Simulation summary

At the DFT-r2SCAN level, C on Si's site near the interface of nitrided SiO2 on the polar faces of 4H-SiC (5.8 Å into the 4H-SiC from interface 1, the Si face, (0001), of 4H-SiC against nitrided SiO2, at a site bonded to 4 C) (remark: one site in one model; shallow levels aren't counted) shows a stable charge across the gap of 4H-SiC of 0.00 e.